DFT results

formula; symmetry; case; functional; remark; result
Al2Ga2InAs5; Cm; +1% biaxial strain in the (001) plane; r²SCAN+D3(BJ); -; hole eff. mass (directional harmonic avg.) 0.174 mₑ
TiAl2SrO6; R32; -; PBEsol; -; atomic volume 10.0 Å^3/atom
Al6CuAuHf4; C2/m; -; PBE; doubtful: it includes the strain energy of another functional's geometry; formation energy per atom -0.48 eV/atom
Ni5CoFeMn; Pmm2; -; PBE; -; "near-Fermi-level density of states (DOS, window half-width ≈ 0.2 eV) 0.744 states/eV per atom; spin polarization ratio near the Fermi energy -20.95 %; largest single-site spin moment (m_max) 3.017 μ_B"
Ni2PtFe; R-3m; +1% uniaxial strain along [0001]; PBEsol; -; average transverse strain -0.256 %
EuCo4Sn6; I-42m; -; PBE+U; -; net magnetic moment μ 0.00 Bohr magnetons per atom
Cu3HgC; Pm-3m; +1.2% biaxial strain in the (001) plane; PBEsol; doubtful; near-Fermi-level density of states (DOS, window half-width ≈ 0.2 eV) 0.302 states/eV per atom
FeCo2Ni; P4/mmm; -; RPBE; -; net magnetic moment μ 1.71 Bohr magnetons per atom
AuAsO2; R-3m; -; PBEsol; -; atomic volume 14.2 Å^3/atom
SnSi3O8; C2; -; r2SCAN; -; average electron effective mass 0.78 mₑ
ZrHf3N4; Cmmm; +1.5% uniaxial strain along [001]; PBE; -; atomic volume 11.9 Å^3/atom
SnAuAg2; P3m1; +0.5% biaxial strain in the (0001) plane; RPBE; -; calculated band gap 0.00 eV